Computed values

Compound; Symmetry; Theory; Remark; Magnetic moment [μB per atom]
WRe2Ni2; Cmcm; r2SCAN+rVV10; -; 0.0
hexagonal Sb2Te; P-3m1; PBE; -; 0.0
Cs2CoCrS4; C2, #5; r2SCAN+rVV10; -; 0.0
YMnGa; P4/nmm; r2SCAN; -; 0.0
Pr2NiScO6; P21/c, #14; r2SCAN; "4f moments left out; the magnetic order is undecided"; 0.1
HfVF6; Fm-3m; PBE; -; 0.0
LiCaAuGe; F-43m, #216; r2SCAN; -; 0.0
Ag2SiP2; I-42d, #122; HSEsol; -; 0.0
Rb3Ta3O6(BO3)2; P-62m; PBE; -; 0.0
Mn4As2Te; R3m; r2SCAN+rVV10; -; 0.0
Rb2CuInBr6; R-3, #148; r2SCAN+rVV10; -; 0.0
La3FeSb6; C222, #21; r2SCAN; -; 0.0
RbAlSe2; C2/c; HSEsol; -; 0.0
LiPrPtSn; F-43m; r2SCAN; 4f moments left out; 0.0
Li7Sn3; P21/m, #11; r2SCAN; -; 0.0
BaYMn4P4; P4/mmm, #123; r2SCAN; -; 0.0
UBN; Cmcm, #63; PBE; -; 0.0
KHgBi; P63/mmc, #194; HSE06; -; 0.0
Gd3MgH8; Pm-3m, #221; r2SCAN; -; 1.9
MnVO4; P-1, #2; PBE; -; 0.0
EuH2B2O3; P321; r2SCAN; -; 0.9
Ba2LuNbO6; I4/m, #87; r2SCAN; -; 0.0
cesium cadmium nitrite (CsCd(NO2)3); R3, #146; PBE; -; 0.0
SrCu2As2; I4/mmm; r2SCAN; -; 0.0